## Sb2Ga2SSe5 (P-3m1), +1% uniaxial strain along [11-20], other dimensions held
HSE06+D3(BJ) results
DOS within ~0.2 eV of EF: 0.099 states/eV per atom

## Rh₂CoPb (I4/mmm)
PET-OMat-S (machine-learned potential) results
Hill shear modulus: 48.24 GPa
isotropic Young's modulus in the Voigt–Reuss–Hill (VRH) scheme: 131.0 GPa
elastic stiffness c11: 183.0 GPa
elastic stiffness c12: 121.0 GPa
elastic stiffness c13: 142.9 GPa
elastic stiffness c33: 219.3 GPa